DFT results

WRh3As5 (P-6m2) by r2SCAN+rVV10 → net spin moment 0.00 μ_B/atom
RuSe2 (P21/m, #11) by r2SCAN+rVV10 → net spin moment 0.00 μ_B/atom